Calculated properties

When Ru2Ir3 (R-3m) is calculated with DFT (r2SCAN), the density is 18.57 g/cm³, the energy above competing phases is 34 meV/atom, the cohesive energy is 6.79 eV/atom and the states at Fermi level is 0.86 per eV per atom. We ran hybrid DFT (HSE06) on ScInSe2 (R-3m) and found that its computed least direct gap is 1.61 eV, its computed band gap with spin-orbit coupling is 0.51 eV, its density is 5.15 g/cm³ and its energy above competing phases is 42 meV/atom.